Formula & Symmetry & Case & Theory & Remark & Binding energy E$_b$ (positive values indicate an attractive interaction) [eV] \\
\hline
Mo & Im-3m & W-C pair (W on Mo's site and interstitial C), 108-site supercell, 3.94 Å apart, sharing 1 host neighbour, C beside 6 Mo & PBEsol on rescaled r²SCAN geometries & not checked against measurements & -0.032 \\